compound  symmetry  case  functional  remark  highest optical phonon frequency at Γ [1/cm]
InAl5P6  R3  in the unit cell of InGa5P6  HSE  without LO-TO splitting  450
CdAlSbS  R3m  -  PET-OMAD-S (machine-learned potential)  without LO-TO splitting  406
Ca2CdIBr5  Cm  uniaxial strain ε = +2.4% along [010]  PET-OMAD-S+D3(BJ) (machine-learned potential)  without LO-TO splitting  235
HfNb3Zn4  I4/mmm  -  MACE-MPA-0 (machine-learned potential)  without LO-TO splitting  216
MgPb2Sn2Se5  R3m  -  PET-OMat-S (machine-learned potential)  without LO-TO splitting  226
VWSe2Te2  P3m1  in the unit cell of TaWSe2Te2  r2SCAN+rVV10  without LO-TO splitting  323
Pd8TeS  P-4  -  CHGNet 0.3.0 (machine-learned potential)  without LO-TO splitting  239
LaOBr  P4/nmm  -  PBEsol+U  without LO-TO splitting  445
LiTaF6  C2/m  -  r2SCAN+D3(BJ)  without LO-TO splitting  711
CaCdO2  P3_121  -  WC  without LO-TO splitting  516
BaAl2Si2  P-3m1  -  PET-OMat-S (machine-learned potential)  without LO-TO splitting  330
NiFeSe2  P-4m2  -  r2SCAN+rVV10  not the ground state; doubtful; without LO-TO splitting  286
Cd7S6Se  R3m  -  r²SCAN  without LO-TO splitting  294
Nb3As  Pm-3n  -  HSEsol  without LO-TO splitting  286
Hf2ZrTaN4  P3m1  -  MACE-MPA-0 (machine-learned potential)  without LO-TO splitting  618
Cr3Si-type Nb3Rh  -  (111) in-plane biaxial strain of -1%  HSE  without LO-TO splitting  332
SnHfGe2  P3m1  -  GGA-PBEsol  without LO-TO splitting  235
HfTiSi  P4/nmm  uniaxial strain ε = +2.4% along [110]  HISS  without LO-TO splitting  373
Nb2Se  P4/nmm  -  HSE06+D3(BJ)  without LO-TO splitting  285
SrGa4Se7  C2/c  -  GGA-PBEsol  without LO-TO splitting  284
Nb3Au2  I4/mmm  -  GGA-PBEsol  without LO-TO splitting  248
Au2SnSb  R-3m  (11-20) in-plane biaxial strain of +1.5%  r²SCAN  without LO-TO splitting  118
VW2  I4/mmm  +3% shear strain between [001] and [110]  GGA-PBEsol  without LO-TO splitting  310
ordered Al0.6Ga0.4Sb0.4As0.6  Cm  (001) in-plane biaxial strain of -1%  r²SCAN  without LO-TO splitting  361